Simulation summary

Within GGA-PBE, SrCaFe4As4 (space group Cmmm, No. 65) is found to have a mean distance from Ca to its 22 nearest neighbours of 3.500 Å.